Simulation summary

1. triclinic Cs2GeSe4 (P-1, No. 2), neutral cesium vacancy defect (site 1 of 2), relative to the pure elements, supercell of 28 atoms: DFT (r2SCAN) defect formation enthalpy ΔHf 4.04 eV
2. rhombohedral Lu3Pd4 (R-3, No. 148), neutral lutetium vacancy defect, supercell of 28 atoms, under lutetium-rich conditions: DFT (PBEsol) defect formation enthalpy ΔHf 3.20 eV
3. tetragonal TiMoCo6 (P4/mmm, No. 123), neutral titanium vacancy defect, relative to the pure elements, supercell of 32 atoms: DFT (PBEsol) defect formation enthalpy ΔHf 4.62 eV
4. tetragonal Mg3Pd4Al (I4/mmm, No. 139), neutral palladium vacancy defect, relative to the pure elements, supercell of 32 atoms: r2SCAN+D3(BJ) defect formation enthalpy ΔHf 1.91 eV
5. CaCoMnGe2 (I-4m2), neutral Ge-on-Mn antisite, 25-atom cell, from the pure elements: optPBE-vdW (remark: doubtful: it includes the strain energy of another functional's geometry) defect formation enthalpy ΔHf 1.36 eV
6. cubic NbRhCo4 (F-43m, No. 216), neutral hydrogen interstitial, relative to the pure elements, supercell of 24 atoms: DFT (r2SCAN) (remark: doubtful: it includes the strain energy of another functional's geometry) defect formation enthalpy ΔHf 0.52 eV
7. rhombohedral Cd2SSe (R3m, No. 160), neutral cadmium vacancy defect (site 4 of 8), relative to the pure elements, supercell of 48 atoms: DFT (LDA) (remark: doubtful: it includes the strain energy of another functional's geometry) defect formation enthalpy ΔHf 3.72 eV
8. tetragonal ScHfGa6 (P4/mmm, No. 123), neutral gallium vacancy defect (next to 8 Ga and 4 Sc), relative to the pure elements, supercell of 32 atoms: hybrid DFT (HSE06) (remark: doubtful: it includes the strain energy of another functional's geometry) defect formation enthalpy ΔHf 0.64 eV
9. Zr2Cu2P3 (P-1), neutral P interstitial, 28-atom cell, from the pure elements: DFT (r2SCAN) defect formation enthalpy ΔHf 2.76 eV
10. URhSn (P-62m), neutral Sn vacancy, 27-atom cell, from the pure elements: DFT (PBEsol) defect formation enthalpy ΔHf 2.62 eV
11. tetragonal YRu2Ga2B (P4/mmm, No. 123), neutral antisite boron on the gallium sublattice, relative to the pure elements, supercell of 24 atoms: OFR2 (remark: doubtful: it includes the strain energy of another functional's geometry) defect formation enthalpy ΔHf 1.15 eV
12. monoclinic Y6ScGaN8 (P2/m, No. 10), neutral yttrium vacancy defect (site 3 of 4), relative to the pure elements, supercell of 32 atoms: DFT (r2SCAN) defect formation enthalpy ΔHf 9.29 eV
13. orthorhombic RhCo5Ni2 (Pmmn, No. 59), neutral antisite cobalt on the nickel sublattice, relative to the pure elements, supercell of 32 atoms: mBEEF (remark: doubtful: it includes the strain energy of another functional's geometry) defect formation enthalpy ΔHf 0.20 eV
14. orthorhombic ZrNbB2 (Amm2, No. 38), neutral antisite niobium on the zirconium sublattice, relative to the pure elements, supercell of 28 atoms: DFT (PBEsol) defect formation enthalpy ΔHf -0.16 eV
15. NbRh2Cu (P4/mmm), neutral Cu vacancy, 32-atom cell, from the pure elements: GAM (remark: doubtful: it includes the strain energy of another functional's geometry) defect formation enthalpy ΔHf 2.37 eV
16. orthorhombic Ta3MoS6Se2 (Imm2, No. 44), neutral selenium self-interstitial, relative to the pure elements, supercell of 24 atoms: DFT (r2SCAN) (remark: doubtful: it includes the strain energy of another functional's geometry) defect formation enthalpy ΔHf 2.28 eV
17. orthorhombic HfNbTi2O8 (C222, No. 21), neutral oxygen vacancy defect (next to 1 Hf and 2 Ti), relative to the pure elements, supercell of 36 atoms: DFT (PBEsol) (remark: doubtful) defect formation enthalpy ΔHf 5.77 eV
18. trigonal CoPdAu2In (P3m1, No. 156), neutral antisite indium on the gold sublattice (11-fold site), relative to the pure elements, supercell of 30 atoms: MACE-MPA-0 (machine-learned potential) defect formation enthalpy ΔHf -0.01 eV
19. orthorhombic LiH2AsOF6 (Imma, No. 74), neutral fluorine vacancy defect (site 1 of 2), relative to the pure elements, supercell of 44 atoms: r2SCAN+rVV10 defect formation enthalpy ΔHf 4.30 eV
20. hexagonal MnHgSe2 (P63/mmc, No. 194), neutral manganese vacancy defect, relative to the pure elements, supercell of 32 atoms: MACE-MPA-0 (machine-learned potential) defect formation enthalpy ΔHf 2.64 eV
21. trigonal GaB2NAs2 (P3m1, No. 156), neutral antisite boron on the gallium sublattice, relative to the pure elements, supercell of 54 atoms: DFT (PBEsol) defect formation enthalpy ΔHf 1.63 eV
22. monoclinic Al3As2Sb (Pm, No. 6), neutral arsenic vacancy defect (site 3 of 4), relative to the pure elements, supercell of 48 atoms: hybrid DFT (HSE06) defect formation enthalpy ΔHf 4.52 eV
23. tetragonal La2Au4GaSi3 (P-4m2, No. 115), neutral lanthanum vacancy defect, relative to the pure elements, supercell of 30 atoms: DFT (PBEsol) defect formation enthalpy ΔHf 4.54 eV
24. orthorhombic Sc5BiTe4 (Immm, No. 71), neutral nitrogen interstitial, relative to the pure elements, supercell of 30 atoms: DFT (LDA) (remark: doubtful: it includes the strain energy of another functional's geometry) defect formation enthalpy ΔHf -2.91 eV